Computed values

Formula & Space group & Functional & Result \\
\hline
thallium scandium telluride (TlScTe$_2$) & No. 194 & r2SCAN+rVV10 & conduction-band density-of-states effective mass 2.7 m0; electron effective density of states (Nc) at 300 K 1.1e+20 cm^-3; energy separation between the two lowest conduction bands 0.00 eV; valence-band hole effective mass 0.21 m0; m$_{dh}$* 0.22 m0; N$_v$ at 300 K 2.7e+18 cm^-3 \\
cobalt(III) phosphate (CoPO$_4$) & No. 63 & r2SCAN+U & conduction-band density-of-states effective mass 9.1 m0; electron effective density of states (Nc) at 300 K 6.9e+20 cm^-3; spacing of the two lowest conduction bands in the spin channel of the CBM 0.00 eV; valence-band hole effective mass 1.3 m0; m$_{dh}$* 1.3 m0; N$_v$ at 300 K 3.5e+19 cm^-3 \\
Ni2GeO4 & Fd-3m & r2SCAN+U & conduction-band density-of-states effective mass 0.34 m0; electron effective density of states (Nc) at 300 K 5e+18 cm^-3; spacing of the two lowest conduction bands in the spin channel of the CBM 0.82 eV; valence-band hole effective mass 2.9 m0; m$_{dh}$* 4.2 m0; N$_v$ at 300 K 2.1e+20 cm^-3 \\
potassium chromium fluoride (K$_3$CrF$_6$) & No. 225 & r2SCAN+U & conduction-band density-of-states effective mass 6.0 m0; electron effective density of states (Nc) at 300 K 3.7e+20 cm^-3; spacing of the two lowest conduction bands in the spin channel of the CBM 0.03 eV; energy separation to the opposite-spin conduction band minimum 0.69 eV; valence-band hole effective mass 23 m0; m$_{dh}$* 27 m0 \\
Rb$_2$YP$_2$S$_7$ & No. 5 & r2SCAN+rVV10 & conduction-band density-of-states effective mass 1.9 m0; electron effective density of states (Nc) at 300 K 6.6e+19 cm^-3; energy separation between the two lowest conduction bands 0.15 eV; valence-band hole effective mass 1.4 m0; m$_{dh}$* 2.1 m0; N$_v$ at 300 K 7.8e+19 cm^-3 \\
BaInSiH & No. 156 & DFT-r2SCAN & conduction-band density-of-states effective mass 1.1 m0; electron effective density of states (Nc) at 300 K 2.8e+19 cm^-3; energy separation between the two lowest conduction bands 1.29 eV; valence-band hole effective mass 0.34 m0; m$_{dh}$* 0.62 m0; N$_v$ at 300 K 1.2e+19 cm^-3 \\
rubidium copper mercury chloride (Rb$_2$CuHgCl$_6$) & No. 139 & r2SCAN+rVV10 & conduction-band density-of-states effective mass 3.3 m0; electron effective density of states (Nc) at 300 K 1.5e+20 cm^-3; spacing of the two lowest conduction bands in the spin channel of the CBM 1.62 eV; valence-band hole effective mass 1.4 m0; m$_{dh}$* 2.1 m0; N$_v$ at 300 K 7.8e+19 cm^-3 \\
rubidium cadmium zinc fluoride (Rb$_3$Cd$_2$ZnF$_9$) & No. 164 & DFT-r2SCAN & conduction-band density-of-states effective mass 0.45 m0; electron effective density of states (Nc) at 300 K 7.6e+18 cm^-3; energy separation between the two lowest conduction bands 2.74 eV; valence-band hole effective mass 1.2 m0; m$_{dh}$* 7.6 m0; N$_v$ at 300 K 5.3e+20 cm^-3 \\